Calculated properties

Compound, Space group, Theory, Result
Y3SbO3, C2/m, r²SCAN + SOC, VB spin splitting 0.00 meV; spin-splitting parameter α of the valence band 0.00 eV Å; energy separation of the spin-split conduction bands 0.00 meV; conduction-band spin-splitting constant α 0.00 eV Å
CuTaS3, P21/m, r²SCAN + SOC, VB spin splitting 0.00 meV; spin-splitting parameter α of the valence band 0.00 eV Å; energy separation of the spin-split conduction bands 0.00 meV; conduction-band spin-splitting constant α 0.00 eV Å
C11H18O4, P21, r²SCAN + SOC, VB spin splitting 0.00 meV; energy separation of the spin-split conduction bands 0.00 meV
C8H7F3O6PbS, P-1, r²SCAN + SOC, VB spin splitting 0.00 meV; spin-splitting parameter α of the valence band 0.00 eV Å; energy separation of the spin-split conduction bands 0.00 meV; conduction-band spin-splitting constant α 0.00 eV Å
Rb7Cu3O8, P1, r²SCAN + SOC, VB spin splitting 2 meV; energy separation of the spin-split conduction bands 0.00 meV
RbTlH2Cl4, I422, r²SCAN + SOC, VB spin splitting 0.00 meV; spin-splitting parameter α of the valence band 0.05 eV Å; energy separation of the spin-split conduction bands 470 meV; conduction-band spin-splitting constant α 1.3 eV Å
La3Zn3Ge2SbO14, P321, r²SCAN + SOC, VB spin splitting 0.00 meV; energy separation of the spin-split conduction bands 0.00 meV
Cs6RaCl8, Fm-3m, r²SCAN + SOC, VB spin splitting 0.00 meV; spin-splitting parameter α of the valence band 0.00 eV Å; energy separation of the spin-split conduction bands 0.00 meV; conduction-band spin-splitting constant α 0.00 eV Å